DFT results

Q: What does r2SCAN with spin-orbit coupling give for Cs2Ca2BiSb in P4mm?
A: The VBM spin splitting (r2SCAN) is 0.000 meV, the coefficient of the k-linear term in the valence-band-edge spin splitting calculated with r2SCAN is 0.00 eV Å, the Rashba contribution to the spin texture at the valence band edge (r2SCAN) is 0.00 %, the CBM spin splitting (r2SCAN) is 0.000 meV and the coefficient of the k-linear term in the conduction-band-edge spin splitting calculated with r2SCAN is 0.04 eV Å.

Task: estimate the HSE06 result for Hf3 Mg2 O12 Zr2 in P-1.
Answer: calculated minimum vertical gap between the valence and conduction bands 5.99 eV

Q: What does HSE06 give for B1 Cs1 P4 Si3 in P21/m?
A: The calculated minimum vertical gap between the valence and conduction bands is 0.38 eV and the calculated E_g^SOC is 0.35 eV.

Q: What does r2SCAN give for Li2 Mg2 Te3 in Cmcm?
A: The magnetic moment per atom is 0.0 μ_B/atom.

Task: estimate the PBEsol result for Nb2 S2 Ta3 in I4/mmm.
Answer: modulus of rigidity (G) 74 GPa and tensile modulus 190 GPa

Task: estimate the HSE06+D3 result for As2 Mn1 Sn1 in I-42d.
Answer: calculated band gap 1.7 eV

Task: estimate the r2SCAN result for Ga2 Na3 O12 P3 in Ia-3d.
Answer: calculated band gap 5.2 eV

Task: estimate the an estimate of Ce³⁺'s light (r2SCAN+U ΔSCF and a learned potential's force constants, scaled to measurement) result for SrCaBN2Cl in P21/m.
Answer: estimated Ce³⁺ 5d→4f emission energy 2.35 eV

Task: estimate the r2SCAN result for As1 P3 Rh7 in I4/mmm.
Answer: B_0 176 GPa

Task: estimate the RPBE result for C2 Ge1 Sc6 Se3 in C2/m.
Answer: RPBE adsorption energy of N -0.86 eV

Task: estimate the r2SCAN+rVV10 result for GaPO4 in P21/c (no spin).
Answer: theoretical density 3.57 g/cm³ and cohesive energy (E_coh) 5.27 eV per atom
Experiment gives GaPO4 (trigonal, P3121) a density of 3.567 g/cm³.

Q: What does r2SCAN give for Al15 C16 W1 Zr32 in P63/mmc?
A: The theoretical density is 5.55 g/cm³, the energy relative to competing phases is 80 meV atom⁻¹, the cohesive energy (E_coh) is 6.41 eV per atom and the density of states at the Fermi level is 0.29 per eV per atom.

Q: What does r2SCAN, against HSE06's band edges give for As on Te's site in ZnBe3Te4 in P63mc?
A: The acceptor energy level E_A measured from the top of the valence band is 0.12 eV and the deepest defect transition level, from the nearer of the VBM and CBM is 0.12 eV.

Task: estimate the r2SCAN result for Zr5CTe3 in P21/m (no spin).
Answer: atomic volume 23 Å3/atom

Task: estimate the RPBE result for Al1 Pt8 in C2/m.
Answer: RPBE adsorption energy of H -0.38 eV, adsorption energy of OH calculated with the RPBE functional 0.17 eV and DFT-RPBE adsorption energy of atomic hydrogen minus that of OH -0.55 eV

Q: What does r2SCAN give for the (331) surface of YPd2 in Fd-3m?
A: The WF is 3.5 eV.